DFT results

Q: What does r2SCAN give for C11b MoSi2 with Sb substituted on Si sites at the (114)[1-10] symmetric tilt grain boundary (substituting for Si 2.0 Å from the boundary plane, one solute atom per 0.81 nm²) (remark: not checked against measurements)?
A: The energy of the segregated solute minus that of the solute on a substitutional site in bulk MoSi2 is -0.86 eV.